First-principles data

Task: estimate the hybrid DFT (HSE06) result for hexagonal praseodymium ruthenium tin hydride (PrRuSnH2) (P63/mmc) (remark: 4f levels left out).
Answer: calculated band gap 0.00 eV